DFT results

UBN in Cmcm was studied in r²SCAN, where its elastic constant C$_{44}$ equals 139 GPa, its elastic constant C$_{55}$ equals 171 GPa and its elastic constant C$_{66}$ equals 138 GPa. Within r2SCAN+U+rVV10, CsRbFe$_2$I$_8$ in C2/m is found to have a Cs 5p orbital occupancy per atom of 6.0, a DOS-weighted average of E − E$_{VBM}$ over occupied Cs 5p states of -7.29 eV, a Rb 4p orbital occupancy per atom of 6.0, a DOS-weighted average of E − E$_{VBM}$ over occupied Rb 4p states of -10.38 eV, a Fe 3d orbital occupancy per atom of 6.1 and a DOS-weighted average of E − E$_{VBM}$ over occupied Fe 3d states of -5.44 eV. PdPt$_8$Cu$_2$ in C2/m was studied in r²SCAN, where its EFG V$_{zz}$ (Pd) equals 2.27 ×10²¹ V/m², its η$_Q$(Pd) equals 0.44, its magnitude of the Pd quadrupole coupling constant equals 36.2 MHz, its highest zero-field quadrupole resonance frequency of the Pd nuclei equals 10.5 MHz, its EFG V$_{zz}$ (Cu) equals 0.93 ×10²¹ V/m² and its η$_Q$(Cu) equals 0.25. La2NiGa in P21/m was studied in r²SCAN, where its La 5d PDOS at E$_F$ (states/eV/La atom) equals 0.79, its La 4f PDOS at E$_F$ (states/eV/La atom) equals 0.10, its Ni 3d PDOS at E$_F$ (states/eV/Ni atom) equals 0.40, its Ga 4s PDOS at E$_F$ (states/eV/Ga atom) equals 0.030 and its Ga 4p PDOS at E$_F$ (states/eV/Ga atom) equals 0.77.